First-principles data

* In4GaPAs4(010) slab in Cm, No. 8, 4.2 Å slab: HSE06 calculated minimum direct band gap 2.369 eV
* SnGeSb4Te8 in C2/m, No. 12, two-dimensional crystal, 2 monolayers: LDA calculated minimum direct band gap 0.436 eV
* YHBrI in P-3m1, No. 164, two-dimensional crystal, 2 monolayers: rVV10 calculated minimum direct band gap 3.299 eV
* In3Ga2As3Sb2(100) slab in Imm2, No. 44, 4.3 Å slab: r2SCAN calculated minimum direct band gap 0.874 eV
* GaAlAsSb(100) slab in Pmm2, No. 25, 10.5 Å slab: PBEsol calculated minimum direct band gap 0.742 eV
* Cd2Zn3S3Se2 in R3m: HSEsol calculated minimum direct band gap 1.586 eV
* KLiZnTe2 in I-4m2, No. 119: r2SCAN calculated minimum direct band gap 2.113 eV
* K2CuNbSe4(100) slab in Fddd, No. 70, 5.7 Å slab: HISS calculated minimum direct band gap 1.452 eV